Computed values

OsRh4 in No. 12
functional: LDA
electronic DOS in a window of about ±0.4 eV centered on the Fermi energy: 1.134 states/eV per atom

Ga3BN2As2 in Cm, neutral As vacancy (next to 2 B and 2 Ga), 32-atom cell
functional: r2SCAN
electronic DOS in a window of about ±0.4 eV centered on the Fermi energy: 0.122 states/eV per atom

Hf3Co2Si3 in No. 63
functional: r2SCAN
electronic DOS in a window of about ±0.4 eV centered on the Fermi energy: 0.664 states/eV per atom

Pd13Sn2 in P-1, neutral Pd vacancy (site 3 of 7), 30-atom cell
functional: HSE06
electronic DOS in a window of about ±0.4 eV centered on the Fermi energy: 0.600 states/eV per atom

Ti2MnIr2NiAl2 in P-4m2
functional: r2SCAN+SOC
electronic DOS in a window of about ±0.4 eV centered on the Fermi energy: 0.405 states/eV per atom

Na2AgPbCl6 in R3, F substituting for Cl (site 2 of 2), 1 in 24
functional: r2SCAN+SOC
remark: doubtful: the cells may differ in a second way, such as a distortion that only some of them made, so their differences needn't come from the stated change
electronic DOS in a window of about ±0.4 eV centered on the Fermi energy: 0.252 states/eV per atom

Ba3Sn2BiO9 in No. 164, V_Sn (q = 0) defect, supercell of 30 atoms
functional: r2SCAN+SOC
remark: doubtful: a missing or small moment may come from starting with too little spin, or none
electronic DOS in a window of about ±0.4 eV centered on the Fermi energy: 0.534 states/eV per atom

Sc3Ru2Co in No. 12
functional: r2SCAN+rVV10
electronic DOS in a window of about ±0.4 eV centered on the Fermi energy: 0.728 states/eV per atom

Cu4CrSe4 in No. 121, W_Cr defect, site fraction 1/4
functional: MGGAC
electronic DOS in a window of about ±0.4 eV centered on the Fermi energy: 0.336 states/eV per atom
spin polarisation in the vicinity of the Fermi level: 82.84 %

AlB2-type yttrium diboride, Re_Y defect, site fraction 1/18
functional: r2SCAN
electronic DOS in a window of about ±0.4 eV centered on the Fermi energy: 0.263 states/eV per atom

RuCo2Ni in No. 25, Mn_Co defect (next to 6 Co, 2 Ni and 4 Ru), site fraction 1/16
functional: PBEsol
remark: doubtful
electronic DOS in a window of about ±0.4 eV centered on the Fermi energy: 1.267 states/eV per atom
spin polarisation in the vicinity of the Fermi level: -11.00 %
net spin magnetic moment per cell: 24.23 Bohr magnetons
maximum site-projected spin moment: 1.983 Bohr magnetons

Zr2PtGa2 in No. 127, Nb_Zr defect, site fraction 1/12
functional: r2SCAN
electronic DOS in a window of about ±0.4 eV centered on the Fermi energy: 0.383 states/eV per atom

HfZr4NbN6 in No. 156
functional: optB88-vdW
electronic DOS in a window of about ±0.4 eV centered on the Fermi energy: 0.343 states/eV per atom

La3YSc2O6 in No. 12
functional: mBEEF
electronic DOS in a window of about ±0.4 eV centered on the Fermi energy: 0.333 states/eV per atom

Sc3Rh7P4 in No. 12, V_Sc (q = 0) defect (14-fold site), supercell of 28 atoms
functional: r2SCAN
electronic DOS in a window of about ±0.4 eV centered on the Fermi energy: 0.479 states/eV per atom

MnFe2Si in Fm-3m, Co substituting for Fe, 1 in 16
functional: MS-PBEl
remark: doubtful
electronic DOS in a window of about ±0.4 eV centered on the Fermi energy: 0.625 states/eV per atom
spin polarisation in the vicinity of the Fermi level: 96.28 %
net spin magnetic moment per cell: 25 Bohr magnetons
maximum site-projected spin moment: 2.652 Bohr magnetons

NiGa5 in I4/mcm
functional: LDA
remark: doubtful
electronic DOS in a window of about ±0.4 eV centered on the Fermi energy: 0.261 states/eV per atom

Tl2VF6 in No. 225, Tl_V (q = 0) defect, supercell of 36 atoms
functional: PBEsol
electronic DOS in a window of about ±0.4 eV centered on the Fermi energy: 0.357 states/eV per atom
spin polarisation in the vicinity of the Fermi level: 87.48 %
net spin magnetic moment per cell: 2 Bohr magnetons
maximum site-projected spin moment: 0.559 Bohr magnetons

La3CoBi in No. 140, Sn_Bi defect, site fraction 1/6
functional: HSEsol
electronic DOS in a window of about ±0.4 eV centered on the Fermi energy: 0.466 states/eV per atom

YCu4Ga in No. 65, Ga_Cu (q = 0) defect (8-fold site), supercell of 36 atoms
functional: PBEsol
electronic DOS in a window of about ±0.4 eV centered on the Fermi energy: 0.472 states/eV per atom

Au3Cd5 in No. 15
functional: r2SCAN
electronic DOS in a window of about ±0.4 eV centered on the Fermi energy: 0.213 states/eV per atom

BaCaZn2Ga2 in No. 164, Tl_Ga defect, site fraction 1/8
functional: vdW-DF-cx
electronic DOS in a window of about ±0.4 eV centered on the Fermi energy: 0.529 states/eV per atom

V5Au in No. 65, Ag_Au defect, site fraction 1/4
functional: WC
electronic DOS in a window of about ±0.4 eV centered on the Fermi energy: 1.042 states/eV per atom

Mg2HfZrNi4 in No. 65
functional: optPBE-vdW
electronic DOS in a window of about ±0.4 eV centered on the Fermi energy: 0.735 states/eV per atom

Pd5Au in No. 123
functional: HSE03
electronic DOS in a window of about ±0.4 eV centered on the Fermi energy: 1.094 states/eV per atom

CaRh2Ge2 in No. 139, V_Ca (q = 0) defect, supercell of 25 atoms
functional: PBEsol
electronic DOS in a window of about ±0.4 eV centered on the Fermi energy: 0.361 states/eV per atom

TaAl2C2 in No. 194, V_C (q = 0) defect, supercell of 40 atoms
functional: r2SCAN
remark: doubtful: the average over energy may be far from the value at the Fermi level itself, and can even change the other way
electronic DOS in a window of about ±0.4 eV centered on the Fermi energy: 0.233 states/eV per atom

Ca2Au3Ga4Al in No. 115, O_i (q = 0) defect, supercell of 30 atoms
functional: BEEF-vdW
electronic DOS in a window of about ±0.4 eV centered on the Fermi energy: 0.402 states/eV per atom

Fe5Co3B4 in No. 8, Zn_Fe defect (site 4 of 5), site fraction 1/15
functional: r2SCAN
electronic DOS in a window of about ±0.4 eV centered on the Fermi energy: 0.501 states/eV per atom
spin polarisation in the vicinity of the Fermi level: -50.88 %
net spin magnetic moment per cell: 44.01 Bohr magnetons
maximum site-projected spin moment: 2.674 Bohr magnetons

Ge4Si11C in No. 8, V_Si (q = 0) defect (site 3 of 11), supercell of 32 atoms
functional: GFN1-xTB (tight binding)
electronic DOS in a window of about ±0.4 eV centered on the Fermi energy: 0.319 states/eV per atom

TaNb3Ir5 in Imm2
functional: PBEsol
electronic DOS in a window of about ±0.4 eV centered on the Fermi energy: 0.695 states/eV per atom
mixing energy relative to Ta4Ir5 and Nb4Ir5 in the I4/mmm structure: -0.476 meV atom⁻¹

ScHfBi in No. 129
functional: HSE06
electronic DOS in a window of about ±0.4 eV centered on the Fermi energy: 0.582 states/eV per atom